Simulation summary

compound  space group  system  functional  remark  change of the net moment by a vacancy [μB]
Be4HfN4  R3m  neutral nitrogen monovacancy (V_{N})  r2SCAN  -  0.00
CoMnS2  I-42d  neutral S vacancy  r2SCAN  -  2
KAcTe2  R-3m  neutral tellurium monovacancy (V_{Te})  r²SCAN+rVV10  -  0.00
pyrochlore samarium digermanate  -  neutral oxygen monovacancy (V_{O})  r2SCAN  4f moments left out  0.00
HgCd3Zn2Te2Se4  P-4m2  neutral cadmium monovacancy (V_{Cd})  r²SCAN+rVV10  -  0.00
NiCr3Ru4(BO3)8  P1  neutral oxygen monovacancy (V_{O})  r2SCAN  -  -1.16
HoIrGe  Pnma  neutral Ho vacancy  r2SCAN  4f moments left out  0.00
GaZr4N4  P4mm  neutral gallium monovacancy (V_{Ga})  r2SCAN  -  0.00